{"compound": "CoAl4", "space_group": "I4/mmm", "system": "Si substituting for Al (12-fold site), 1 in 36", "method": "HSE06", "remark": "doubtful", "substitution energy E_sub [eV]": 0.51}
{"compound": "Ge3Sn", "space_group": "Cm, no. 8", "system": "germanium-site indium (In_Ge) (site 10 of 12), on 1 of 36 sublattice sites", "method": "PBEsol", "substitution energy E_sub [eV]": 0.27}
{"compound": "B4Ta3", "space_group": "Immm, no. 71", "system": "tantalum-site tin (Sn_Ta) (7-fold site), on 1 of 15 sublattice sites", "method": "vdW-DF3-opt1", "remark": "doubtful: it includes the strain energy of another functional's geometry", "substitution energy E_sub [eV]": 5.20}
{"compound": "Ga2In2P3Sb", "space_group": "Pm, no. 6", "system": "antimony-site arsenic (As_Sb), on 1 of 4 sublattice sites", "method": "HSE06", "remark": "doubtful: it includes the strain energy of another functional's geometry", "substitution energy E_sub [eV]": -1.00}
{"compound": "4H-S2Sn", "space_group": "P6_3mc, no. 186", "system": "sulfur-site tellurium (Te_S) (site 2 of 2), on 1 of 16 sublattice sites", "method": "HSE06+D3(BJ)", "substitution energy E_sub [eV]": 1.06}
{"compound": "MoO5V", "space_group": "P4/n, no. 85", "system": "molybdenum-site niobium (Nb_Mo), on 1 of 4 sublattice sites", "method": "OFR2", "remark": "doubtful: it includes the strain energy of another functional's geometry", "substitution energy E_sub [eV]": -2.17}
{"compound": "Ag2Au5Mg", "space_group": "C2/m, no. 12", "system": "magnesium-site zinc (Zn_Mg), on 1 of 4 sublattice sites", "method": "vdW-DF", "remark": "doubtful: it includes the strain energy of another functional's geometry", "substitution energy E_sub [eV]": 1.19}
{"compound": "BCa3O3P", "space_group": "P6_3/mmc, no. 194", "system": "boron-site nickel (Ni_B), on 1 of 6 sublattice sites", "method": "PBEsol", "remark": "doubtful", "substitution energy E_sub [eV]": 6.85}
{"compound": "NbO8Ti3", "space_group": "Pmm2, no. 25", "system": "oxygen-site chlorine (Cl_O) (site 2 of 6), on 1 of 16 sublattice sites", "method": "SevenNet-0 (machine-learned potential)", "substitution energy E_sub [eV]": 2.57}
{"compound": "As2BaNi2O8", "space_group": "R-3, no. 148", "system": "nickel-site aluminum (Al_Ni), on 1 of 8 sublattice sites", "method": "HSE06", "remark": "doubtful: it includes the strain energy of another functional's geometry", "substitution energy E_sub [eV]": -1.21}
{"compound": "Mn5Si3-type Si3Ti5", "system": "titanium-site ruthenium (Ru_Ti) (15-fold site), on 1 of 20 sublattice sites", "method": "HSE06", "remark": "doubtful: it includes the strain energy of another functional's geometry", "substitution energy E_sub [eV]": 0.63}
{"compound": "Ag2Si2Y", "space_group": "I4/mmm, no. 139", "system": "yttrium-site strontium (Sr_Y), on 1 of 5 sublattice sites", "method": "MS1", "remark": "doubtful: it includes the strain energy of another functional's geometry", "substitution energy E_sub [eV]": 0.78}